Simulation summary

Crystal, Case, Functional, Remark, Initial-state contribution to the O 1s binding energy shift from the average over O atoms in the defect-free film [eV], "ΔEB(O 1s, initial state) with respect to the same site in the defect-free cell [eV]"
amorphous InGaZnO4 (cooled at 270 K/ps), "O atom (bonded to 1 In, 1 Ga and 1 Zn; 3.54 Å from the defect) at interstitial H (charge -1; as H on metal; nearest metals Zn at 1.6 Å, In at 1.8 Å, Zn at 3.0 Å, Ga at 3.2 Å and In at 3.3 Å)", DFT (r2SCAN), "not checked against measurements; a learned potential made the glass; usually not the lowest form at this charge; includes a lasting rearrangement of the glass; without the cell's charged background, about 0.2 eV higher per unit of positive charge; with the core hole its sign may differ", -0.50, -0.34